According to r2SCAN+rVV10, the etch step *HfF5 + *O + HF(g) + H2O(g) → *HfF5-F + *O-H + H2O(g) (HF splitting its H-F bond over HfF5 and O, with H2O as the proton's relay) on fluorinated (-111) surface of monoclinic HfO2 with 18.3 F atoms per nm² (A = 1.31 nm² per surface cell) (remark: other bonds change too; the product isn't quite the equation's; the surface is metastable, as it has a lower form) has a zero-point correction to the reaction energy (from the separated reactants to the separated products) of 0.12 eV.
According to r2SCAN+rVV10, the etch step HBr(g) → Br (on 1 Ga) + H (on 1 N) (HBr splitting its H-Br bond, starting over Ga and N) on clean GaN(10-10) surface (0.99 nm² slab model) has a zero-point correction to the reaction energy (from the separated reactants to the product) of 0.17 eV.
At the r2SCAN+rVV10 level, the etch step *ZnF + HCl(g) → *ZnF-Cl + H (on 1 F) (HCl splitting its H-Cl bond) on fluorinated wurtzite ZnO(0001), with 5.6 bridging F per nm² (site with one O initially coordinated to four Zn (1.94, 2.01, 2.04, 2.05 Å), 1.08 nm² surface cell) (remark: the polar slab has an unscreened field) shows a zero-point correction to the reaction energy (from the separated reactants to the product) of 0.12 eV.
At the r2SCAN+rVV10 level, the etch step *Sr + *OH + HBr(g) → *Sr-Br + H2O(g) (HBr turning OH into H2O, with its Br going to Sr; once the site has reacted with 1 HBr) on pristine tetragonal SrTiO3(001) with SrO termination (A = 1.21 nm² per surface cell) shows a zero-point correction to the reaction energy (from the separated reactants to the separated products) of 0.06 eV.
At the r2SCAN+rVV10 level, the reaction BH2* → BH* + H* (decomposition of an adsorbed fragment; the group's H moves to a surface Si atom that is three or more bonds from its site, and its B atom bonds to a surface Si atom that is two bonds from its site) at the two atoms of one dimer (Si-BH2 and Si-H) on otherwise clean 2×1-reconstructed Si(001) under an in-plane strain of +3.0% (lateral cell area of 2.51 nm²) (remark: a bare dimer is flat rather than buckled in some state; its electronic state is in doubt; on this stretched face a flat dimer may be lower; the surface rearranged as it relaxed) shows a zero-point correction to the reaction energy of 0.01 eV.
According to r2SCAN+rVV10, the reaction SiCl2(g) → SiCl2* (addition to dangling bonds; the Si atom bridges the two sites) at two bonded surface atoms (bare Si and bare C) on otherwise H-covered 4H-SiC(11-20) (lateral cell area of 1.07 nm²) has a zero-point correction to the reaction energy (from the separated reactants to the product) of 0.09 eV.
According to r2SCAN+rVV10, the reaction O-H* + O-AlCl2* → (O)2AlCl* + HCl (later ligand exchange; following O-H* + AlCl3 → O-AlCl2* + HCl; the grafted Al is bonded to one O and two OH of the surface) on hydroxylated α-Al2O3(0001) surface (15.3 bridging OH nm⁻²) (lateral cell area of 1.37 nm²) has a zero-point correction to the reaction energy (to the separated products) of -0.15 eV.
According to r2SCAN+rVV10, the reaction SiH3* → SiH* + H2(g) (elimination from an adsorbed fragment; the group's H leaves with one of its own H atoms) at two bonded surface atoms (Ge-SiH3 and Ge-H) on H-terminated Ge(110) except at the reaction site (lateral cell area of 1.36 nm²) has a zero-point correction to the reaction energy (to the separated products) of -0.17 eV.
At the r2SCAN+rVV10 level, the reaction Ge-O + HF → Ge-F + H-O of one molecule with one Ge-O bond in vitreous GeO2 (a single typical 1.75 Å bond between the attacked Ge (bound to 4 O) and the leaving O (bound to 2 Ge, bond angle 132°)) (remark: a learned potential made the glass; the attacked bond doesn't fully break) shows a zero-point correction to the reaction energy (from the free gas and the empty glass) of 0.10 eV.
According to r2SCAN+rVV10, the reaction Cl* + H* → HCl(g) (recombinative desorption) at two neighbouring rebonded atoms at a step's foot (Ge-Cl and Ge-H) on otherwise chlorine-terminated Si(001) 2x1 surface with rebonded SB-type steps (lateral cell area of 4.73 nm²) (remark: a state with two lone dangling bonds may have a lower, spin-polarized form) has a zero-point correction to the reaction energy (to the separated products) of -0.06 eV.
At the r2SCAN+rVV10 level, the reaction GeH4 → GeH3* + H* (dissociative adsorption) on bare Ir(111) (1.02 nm² cell) (remark: other bonds change too) shows a zero-point correction to the reaction energy (from the separated reactants to the product) of -0.07 eV.
According to r2SCAN+rVV10, the etch step ClF3(g) → Cl (on 3 Ti) + 3 F (each on 3 Ti) (ClF3 breaking its Cl-F bond) on clean Ti(0001) slab (A = 1.19 nm² per surface cell) (remark: r2SCAN+rVV10's magnetism here may be an artefact) has a zero-point correction to the reaction energy (from the separated reactants to the product) of 0.01 eV.
According to r2SCAN+rVV10, the etch step *WO2 + *F → WO2F(g) (the W is an adatom, and takes F from the terrace) on W(110) with 3.5 F per nm² on its terrace (1.13 nm² cell) (remark: the open-shell product is less sure) has a zero-point correction to the reaction energy (to the separated products) of -0.03 eV.
According to r2SCAN+rVV10, the reaction O-H* + (O)2TaCl3* → (O)3TaCl2* + HCl (later ligand exchange; following O-H* + TaCl5 → O-TaCl4* + HCl and then O-H* + O-TaCl4* → (O)2TaCl3* + HCl; the grafted Ta is bonded to two O of the surface) on non-crystalline SiO2 with 4.1 surface OH per nm² (lateral cell area of 1.45 nm²) (remark: may be largely strain; one patch of a glass that a learned potential made) has a zero-point correction to the reaction energy (to the separated products) of -0.14 eV.
At the r2SCAN+rVV10 level, the etch step *MoOCl3 + *Cl → MoOCl4(g) (the Mo is an adatom, and takes Cl from the terrace) on (110) surface of molybdenum carrying 5.4 Cl per nm² on the terrace (A = 1.12 nm² per surface cell) shows a zero-point correction to the reaction energy (to the separated products) of -0.02 eV.
At the r2SCAN+rVV10 level, the reaction N-MoCl4* + NH3 → N-MoCl3(NH2)* + HCl (co-reactant's ligand exchange; following N-H* + MoCl5 → N-MoCl4* + HCl; the grafted Mo is bonded to one N of the surface; one surface proton has also moved) on β-Si3N4(0001) surface with 6.0 NH2/nm² and 6.0 NH/nm² (lateral cell area of 1.50 nm²) (remark: other bonds change too) shows a zero-point correction to the reaction energy (from the separated reactants to the separated products) of -0.07 eV.
At the r2SCAN+rVV10 level, the reaction Cl* + H* → HCl(g) (recombinative desorption) at the two atoms of one dimer (Si-Cl and Si-H) on otherwise clean silicon (001) surface with 2×1 periodicity and a single antimony atom immediately below the reaction site (lateral cell area of 2.36 nm²) shows a zero-point correction to the reaction energy (to the separated products) of -0.09 eV.
According to r2SCAN+rVV10, the etch step *Sn + *OH + HCl(g) → *Sn-Cl + H2O(g) (HCl turning OH into H2O) on hydroxylated rutile SnO2(110), with 4.7 terminal OH and 4.7 bridging OH per nm² (A = 1.29 nm² per surface cell) (remark: sensitive to the slab's thickness) has a zero-point correction to the reaction energy (from the separated reactants to the separated products) of 0.05 eV.
At the r2SCAN+rVV10 level, the etch step *Rh + *F → RhF(g) (the Rh is an adatom, and takes F from the terrace) on (111) surface of rhodium carrying 1.0 F per nm² on the terrace (A = 0.99 nm² per surface cell) (remark: its electronic state is in doubt; r2SCAN+rVV10's magnetism here may be an artefact; the open-shell product is less sure) shows a zero-point correction to the reaction energy (to the separated products) of -0.03 eV.
At the r2SCAN+rVV10 level, the reaction Al-O + H2O → Al-OH + H-O of one molecule with one Al-O bond in vitreous MgAl2O4 (at a representative 1.82 Å Al–O bond, with the attacked Al coordinated by 5 O, and the leaving O by 2 Al and 1 Mg at 98° and 116° to that bond) (remark: a learned potential made the glass; other bonds change too; the molecule falls apart with no barrier; includes a lasting rearrangement of the glass) shows a zero-point correction to the reaction energy (from the free gas and the empty glass) of 0.15 eV.
According to r2SCAN+rVV10, the etch step *NbF4 + *F → NbF5(g) (the Nb is an adatom, and takes F from the terrace) on (110) surface of niobium carrying 3.3 F per nm² on the terrace (A = 1.23 nm² per surface cell) has a zero-point correction to the reaction energy (to the separated products) of -0.01 eV.
At the r2SCAN+rVV10 level, the etch step *CoBr + *Br → CoBr2(g) (the Co is an adatom, and takes Br from the terrace) on (0001) surface of cobalt carrying 1.2 Br per nm² on the terrace (A = 0.84 nm² per surface cell) (remark: the open-shell product is less sure) shows a zero-point correction to the reaction energy (to the separated products) of -0.02 eV.
According to r2SCAN+rVV10, the ligand transfer F* + Hacac → acac* + HF, which hands acac to a top La atom (originally bonded to 9 F) on (0001) facet of LaF3 (A = 1.33 nm² per surface cell) (remark: other bonds change too; the product has a lower form) has a zero-point correction to the reaction energy (from the separated reactants to the separated products) of -0.06 eV.
According to r2SCAN+rVV10, the reaction Ga-O + HF → Ga-F + H-O of one molecule with one Ga-O bond in vitreous InGaZnO4 (Ga–O scission at a site chosen as representative, 1.9 Å bond, target Ga bound to 5 O, leaving-group O shared by 1 Ga and 3 In at 95°, 97° and 134° to the cleaved bond) (remark: a learned potential made the glass; other bonds change too; the molecule falls apart with no barrier; the attacked bond doesn't fully break) has a zero-point correction to the reaction energy (from the free gas and the empty glass) of 0.09 eV.